{"formula": "Rh3W", "sg": "Pm-3m, No. 221", "xc": "PBEsol+DMFT", "computed band gap [eV]": 0.00}
{"formula": "Al2CoFe4", "sg": "R-3m, No. 166", "case": "6 GPa", "xc": "PBEsol", "net magnetic moment [μB per atom]": 1.02}
{"formula": "Re2MoTe6", "sg": "C2/m", "case": "at 8 GPa", "xc": "optB88-vdW", "density of states within about 0.2 eV of the Fermi level [states/eV per atom]": 0.485}
{"formula": "CdPb3Zr5", "sg": "P63/mcm, No. 193", "case": "ε_biax = +1% in the (0001) plane", "xc": "mTASK", "density of states within about 0.4 eV of the Fermi level [states/eV per atom]": 0.658}